* beta-Ga2O3 (space group C2/m), -2% uniaxial strain along [010]: r2SCAN longest O bond length in the first coordination shell 2.051 angstrom, strain averaged over the two transverse directions 0.556 %